a short-circuited Ag(001)/BaTiO3(001)/Ag(001) capacitor with a tetragonal P4mm film (abrupt interfaces, fcc Ag strained to match a single-domain film of 16 cation planes, TiO2-terminated below and BaO-terminated above, P_up state formed spontaneously from P_down) was studied in r2SCAN+rVV10 (remark: not checked against measurements), where its mid-film ε_⊥ (vs. bulk clamped to the film's in-plane lattice) equals 0.0 % and its average out-of-plane polar cation–anion displacement in the bulk equals 0.14 angstrom.
amorphous Al2O3 sandwiched between TaN(001) electrodes, with extra oxygen at an areal density of 4.8 atoms/nm² was studied in DFT (PBEsol) (remark: one small model of the interface), where its Bader electron transfer from oxide to electrode per interface area equals -5.06 per nm².
A pair made of silicon at the hafnium position and a nitrogen interstitial defect in monoclinic hafnium dioxide (charge +2, C1 symmetry, atom: the defect's Si, with 4 O and 1 N as neighbours) was studied in r2SCAN meta-GGA, where its ω_E (stiffest axis, all other atoms clamped) equals 680 cm⁻¹, its Einstein wavenumber along the intermediate principal axis (all other atoms fixed) equals 616 cm⁻¹ and its Einstein wavenumber along the softest principal axis (all other atoms fixed) equals 468 cm⁻¹.
Within ωB97M-V without VV10//ωB97X-D3(BJ), gaseous GeI4 (name: germanium tetraiodide) (remark: not checked against measurements) is found to have an average static electronic dipole polarizability of 25.9 Å³.
The reaction Mg-O-H* + HfCl4 → Mg-O-HfCl3* + HCl (next cycle's ligand exchange; following O-H* + MgCp2 → O-Mg(C5H5)* + CpH and then O-Mg(C5H5)* + H2O → O-Mg(OH)* + CpH; the grafted Mg is bonded to two O and one OH of the surface) on alpha-cristobalite SiO2 (101) surface, single silanol coverage 4.9 /nm² (surface supercell of 1.63 nm²) was studied in transition-state theory on ωB97M-V//r2SCAN+rVV10 (remark: r2SCAN+rVV10 missed its lab check on barriers; other bonds change too; the products lie above the transition state; the reference surface relaxed to a lower form), where its log10 k (s⁻¹) for barrier crossing from the adsorbed state, 100 °C equals -12.9, its log10 k (s⁻¹) for barrier crossing from the adsorbed state, 200 °C equals -7.3, its log10 k (s⁻¹) for barrier crossing from the adsorbed state, 300 °C equals -3.7 and its log10 k (s⁻¹) for barrier crossing from the adsorbed state, 400 °C equals -1.1.
Within rev-vdW-DF2, the reaction Rh(CH3C(O)CHC(CH2)O)* → Rh* + CH3C(O)CHC(CH2)O* on Si-terminated MnP-type RhSi(011) (axes b < a < c) (remark: this method missed its lab check) is found to have a reaction barrier measured from the adsorbed reactant of 1.03 eV.
Al on Zn's site next to a vacancy of O in InGaZnO4 (P2/m) (with its cations ordered, on the O site with 2 Ga + 2 Zn neighbours at a mean 2.03 Å, net spin 1 μB at charge +2 and 0 μB at charge +1, in a metastable form at charge +2) was studied in HSE06 hybrid DFT (remark: one charge is never the lowest (negative U); the pair isn't bound at some charges; such barriers missed their lab check, and real ones can be far lower), where its Marcus activation energy for electron capture by the defect in charge state +2 equals 0.01 eV, its classical thermal barrier for hole capture from the 1D configuration-coordinate model, starting charge state +1 equals 0.02 eV and its hole capture barrier from Marcus theory (initial charge state +1) equals 0.03 eV.
An O atom (neighbours Zn at 1.97 Å (which has 4 O), Zn at 2.02 Å (4 O), In at 2.11 Å (5 O), Zn at 2.12 Å (5 O)) in amorphous In-Ga-Zn oxide (In:Ga:Zn = 5:1:6) (defect-free, quenched sample 1, 1 eV broadening, energy scale calibrated to ZnO's measured peak) was studied in r2SCAN with half a core hole (remark: such values missed their lab check; a learned potential made the glass), where its O K-edge XANES onset energy at σ = 0.25 Mb equals 531.38 eV, its centre of gravity of the oxygen K-edge X-ray absorption spectrum over 528–548 eV equals 538.69 eV, its photon energy of the 1st of 3 absorption maxima at the oxygen K edge equals 533.7 eV, its energy of the 2nd of 3 maxima in the oxygen K-edge X-ray absorption spectrum equals 537.6 eV and its oxygen K-edge NEXAFS peak position (3rd peak out of 3) equals 542.4 eV.